La6TcCl10 (space group P1) was studied in r2SCAN+rVV10, where its 5d orbital population per La atom (occupied states) equals 1.7, its occupied La 5d band center relative to the valence band maximum equals -3.27 eV, its 4f orbital population per La atom (occupied states) equals 0.2, its occupied La 4f band center relative to the valence band maximum equals -2.80 eV, its 4d orbital population per Tc atom (occupied states) equals 6.1 and its occupied Tc 4d band center relative to the valence band maximum equals -1.77 eV. NaSr3PtO6 (space group R-3c, No. 167) was studied in HSE06, where its maximum magnitude of the atomic-sphere moment μ(Pt) equals 0.43 μB and its maximum magnitude of the atomic-sphere moment μ(O) equals 0.12 μB. Within r2SCAN+SOC, TaCo2Cu (space group P4/mmm, No. 123) is found to have a Co orbital moment for magnetization along the c axis of 0.030 μB and an orbital contribution to the Co magnetic moment with spins oriented along the a axis of 0.029 μB. MoS2Cl3 (space group P21/c, No. 14) was studied in r2SCAN+U+rVV10 shifted to the HSE06 gap, where its calculated absorption edge offset above Eg equals 0.14 eV, its direct-transition absorption onset at α = 10 × 10⁴ cm⁻¹ equals 2.62 eV, its α_direct at λ = 589 nm equals 0.00 per μm and its ideal PCE at 0.5 μm absorber thickness (direct transitions only) equals 15.0 %. Within HSE06, a randomly substituted solid solution of CuFe0.25Ga0.75S2 (space group I-42d, No. 122) is found to have a calculated energy band gap of 1.60 eV. PdPtCuAl (space group Pmmm, No. 47) was studied in r2SCAN, where its Pt-site Vzz equals -18.4 ×10²¹ V/m² and its EFG asymmetry parameter η at the Pt site equals 0.64. Within r2SCAN+SOC, free carriers (electrons) in α-zinc molybdate (remark: The electrons are so heavy that they may hop rather than move in bands, which the calculation assumes) is found to have a maximum S²σ/τ at 900 K of 6.9 ×10¹⁰ W/(m K² s). Si on Al's site in HoAl3(BO3)4 (space group R32) (in the growth that favours it most) was studied in r2SCAN with HSE06 band edges, where its formation energy (EF = Eg/2) equals 0.70 eV.